Compound & Symmetry & Case & Functional & net magnetization [μB/atom] \\
\hline
CrPt2In & No. 123 & (001)-plane biaxial strain: +2.4%, cell clamped out of plane & SCAN & 0.00 \\
Nb4Mn3Fe & No. 47 & (010)-plane biaxial strain: +1.6% & GGA-PBEsol & 0.08 \\